Calculated properties

Q: What does r²SCAN give for the (010) surface of RbNbTeO6 (Imma)?
A: The surface formation energy is 1.04 J/m^2.